ScMgPdZn (space group F-43m) by r2SCAN => reflectance at a wavelength of 450 nm 36 %, reflectance at a wavelength of 550 nm 42 %, reflectance at a wavelength of 633 nm 60 %, reflectance at a wavelength of 650 nm 66 %